DFT-PBE run on Co2AlBi [P21], +1% uniaxial strain along [010] (remark: doubtful) finished: electronic DOS in a window of about ±0.2 eV centered on the Fermi energy = 0.602 states/eV per atom
DFT-PBEsol run on tetragonal SrHfO3 [I4/mcm] finished: formation energy from the elements = -3.48 eV atom⁻¹; vs experiment: SrHfO3 (Pnma): formation enthalpy -426.26 kcal/mol (298 K)
PET-MAD-S 1.6 (machine-learned potential) run on Nb₄AsP₃ [C2], ε_biax = +0.75% in the (010) plane finished: E_strained − E_unstrained = 1.770 meV/atom, mean in-plane stress σ∥ (positive = tensile) = 2.270 GPa
DFT (r2SCAN) run on ZnMg₇O₈ [Cmmm] finished: formation energy from the elements = -2.79 eV atom⁻¹